DFT results

Crystal	Symmetry	Case	Method	Strain energy [meV per atom]	avg. in-plane stress (+ = tension) [GPa]
1T-hafnium diselenide	P-3m1	biaxial ε∥ = +0.75%, (0001) plane	r²SCAN+D3(BJ)	1.216	1.092